According to r2SCAN+rVV10, Nb_4 on hydroxylated m-HfO2(-111) (2.3 terminal and 2.3 bridging OH groups per nm²) (remark: this method missed its lab check; reactions weren't searched for, so a lower one may exist) has an energy of a form that breaks surface bonds, relative to the lowest intact form of -1.98 eV.
At the r2SCAN+rVV10 level, Nb_2/NH-TiN(111) (full NH layer on the next N sites) (remark: an idealized termination; this method missed its lab check; reactions weren't searched for, so a lower one may exist) shows an energy of a form that breaks surface bonds, relative to the lowest intact form of -1.95 eV.
According to DFT (PBEsol), a cluster of 6 Mn atoms on the bare RuO2(110) surface (remark: the slab's magnetism may be an artefact; the same calculation in r2SCAN+rVV10 missed its lab check; reactions weren't searched for, so a lower one may exist) has an energy of a form that breaks surface bonds, relative to the lowest intact form of -1.19 eV.
According to r2SCAN+rVV10, an adsorbed cobalt cluster of 6 atoms on single-layer MoTe2 (remark: this method missed its lab check; reactions weren't searched for, so a lower one may exist) has an energy of a form that breaks surface bonds, relative to the lowest intact form of -6.27 eV.
According to DFT (PBEsol), a 6-atom Mo cluster on θ-TaN(0001), with a full layer of NH in the places of the next N (remark: an idealized termination; the same calculation in r2SCAN+rVV10 missed its lab check; reactions weren't searched for, so a lower one may exist) has an energy of a form that breaks surface bonds, relative to the lowest intact form of -5.75 eV.
According to r2SCAN+rVV10, Mo 6-mer on clean Si(100) reconstructed p(2×2) with buckled dimers (remark: this method missed its lab check; reactions weren't searched for, so a lower one may exist) has an energy of a form that breaks surface bonds, relative to the lowest intact form of -1.00 eV.
At the r2SCAN+rVV10 level, a 6-atom Mg cluster on α-cristobalite SiO2(101) with 2.4 OSiMe3 and 2.4 OH per nm² (remark: this method missed its lab check; reactions weren't searched for, so a lower one may exist) shows an energy of a form that breaks surface bonds, relative to the lowest intact form of -3.74 eV.